DFT results

Ru-Fe-Co-Ni compound Ru₂Fe₄Co₅Ni in #139; DFT-PBEsol; ΔH_f 0.08 eV atom⁻¹
ordered Ni₂Ge₀.₅Si₀.₅ in #31; DFT-PBEsol; ΔH_f -0.49 eV atom⁻¹